DFT results

According to HSE06, Sr4SbAsBr2 (P21/m) has a density ρ of 4.125 g/cm^3, an avg. NN distance r$_{NN}$ of 3.168 angstrom, an a-axis lattice constant of 9.203 angstrom, a lattice parameter b of 4.665 angstrom, a c of 13.26 angstrom and a cell angle beta (conventional cell) of 91.39 deg.

At the HSE06 level, PbZrMg$_{2}$O$_{6}$ (R3) (+2% (0001) biaxial strain) shows a V/N of 12.0 Å^3/atom.